DFT results

Formula  Space group  System  Theory  Remark  Optical index n  Δn
BaZnP$_{2}$O$_{7}$  P-1  at the r2SCAN+D4 geometry  r2SCAN meta-GGA  of the electrons alone, at long wavelengths  1.69  0.0437
langasite-type Ca$_{3}$Ga$_{3}$TaSi$_{2}$O$_{14}$  -  -  B3LYP  of the electrons alone, at long wavelengths  1.77  0.0576
InBr  Cmcm  structure from r2SCAN with the rVV10 vdW correction  r2SCAN+rVV10 with independent particles and G0W0's gap, at 589 nm  -  2.89  0.516
BaY$_{2}$CuO$_{5}$  Pnma  structure relaxed with D3-corrected HSE06  HSE06 hybrid DFT  of the electrons alone, at long wavelengths  2.05  0.0555